DFT results

PBEsol on rescaled r²SCAN geometries run on orthorhombic nickel monosilicide (space group Pnma, #62), suspended 1.65 nm diameter [010]-oriented nanowire, modeled as a periodic Ni30Si30 cell of 60 atoms (remark: partly reconstructed from the ideal cut) finished: g(E_F), electronic density of states per atom at the Fermi level = 0.418 states/(eV atom)
HSE06 on r²SCAN geometries run on amorphous In-Ga-O with In:Ga = 2:1, Ga atom (bonded to 4 O; 3.91 Å from the defect) at interstitial H (charge -1; as a hydroxyl; nearest metals Ga at 2.4 Å, In at 2.5 Å, Ga at 2.6 Å, In at 2.6 Å and In at 2.7 Å) (remark: such values missed their lab check; a learned potential made the glass; metals trap two of the electrons, and in HSE06 such forms are almost never as stable as charge +1) finished: gallium-71 quadrupolar coupling C_Q = 14.4 MHz
rev-vdW-DF2 run on CH2C(CH)CCH adsorbed on Ru/Si-terminated CsCl-type RuSi(110) finished: minimum adsorbate–surface C–Si distance = 1.86 angstrom, minimum adsorbate–surface C–Ru distance = 2.11 angstrom, maximum C–H bond distance in the adsorbate = 1.10 angstrom, longest C-C bond length in the adsorbate = 1.47 angstrom
a mean-field microkinetic model on optB88-vdW//rev-vdW-DF2 (worse than guessing on published processes) run on thermal ALD of IrSi on Si-terminated IrSi(011) (axes b < a < c) from Ir(acac)(CO)2, then Si3H8, doses: 10 Pa for 2 s then 100 Pa for 10 s, with 5 s purges, acac: acetylacetonate (remark: this model missed its lab check; growth from the precursor alone may be false; the precursor already loosens a ligand as it lands; the model has no sink for the precursor's carbon, so any that stays limits growth; saturation is unsure, as dense layers rebuild the surface; no growth of IrSi, with solid SiO2 favoured; that may be false, as this functional puts deposition too far uphill; not yet steady) finished: net growth per cycle of iridium at a deposition temperature of 100 °C = 0.00 atoms/nm², net growth per cycle of silicon at a deposition temperature of 100 °C = 0.00 atoms/nm²
PBE0-D3(BJ) on r²SCAN+rVV10 geometries run on amorphous SiBCN containing 8 atomic percent hydrogen (modeled as Si28B24N54C8H10), reaction B-C + NH3 → B-NH2 + H-C of one molecule with one B-C bond, arithmetic mean across 3 typical bonds (remark: the same calculation in r2SCAN+rVV10 missed its lab check on reaction energies; the glass is a bond-switching model; this glass's gap and easiest reactions may be those of defects) finished: reaction energy ΔE referenced to the isolated molecule and the bare glass, negative if favorable = -0.22 eV
r²SCAN on HSE06 geometries run on monoclinic IGZO (space group P2/m, #10), lithium-nitrogen pair (Li_{Zn}–N_{O}), Ga and Zn ordered in rows, charge -1, spin 1/2, on the O site with 2 Ga and 2 Zn at a mean 2.03 Å, about Cs symmetry, nucleus: O with 1 Zn at 2.05 Å and 3 In at 2.15 Å, 2.9 Å from the atom with the most spin finished: ¹⁷O C_Q = 0.83 MHz, Voronoi atomic spin population ρ = 0.020 electrons
scalar-relativistic CCSD(T) run on an isolated pair of neutral V and Rh atoms, lowest electronic state found, head-on collision, by centre-of-mass energy (remark: not checked against measurements; less sure, as one determinant describes the pair poorly) finished: minimum internuclear distance at a collision energy of 1 eV = 1.544 angstrom, minimum internuclear distance at a collision energy of 3 eV = 1.493 angstrom, minimum internuclear distance at a collision energy of 10 eV = 1.381 angstrom, minimum internuclear distance at a collision energy of 1000 eV = 0.595 angstrom
PBEsol (partly with r²SCAN force constants) + T-matrix and Boltzmann transport run on alpha-Al2O3 (space group R-3c), Ge on Al's site, charge +1, no free-carrier scattering, averaged over directions (remark: the same calculation in r2SCAN missed its lab check on dopants that give free carriers; the defect's scattering is probably a little low) finished: k_L (300 K, defect conc. 1e17 cm⁻³) = 36.5 W m⁻¹ K⁻¹, lattice component of the thermal conductivity at 300 K with 1 × 10¹⁸ defects per cm³ = 36.4 W m⁻¹ K⁻¹, κ_lat(300 K) at a defect concentration of 1×10¹⁹ cm⁻³ = 35.8 W m⁻¹ K⁻¹, lattice thermal conductivity at 300 K for a defect concentration of 1 × 10²⁰ cm⁻³ = 31.7 W m⁻¹ K⁻¹, κ_lat(300 K) at a defect concentration of 1×10²¹ cm⁻³ = 20.1 W m⁻¹ K⁻¹